At the r2SCAN level, Sn4Si2Ge5N (Cm) (close pair) shows a shortest distance between the two N atoms of 3.158 Å.

At the r2SCAN level, Ac₄Mg₂NNi₂O₁₁ (Pm) (long dopant–dopant distance) shows a shortest distance between the two N atoms of 4.829 Å.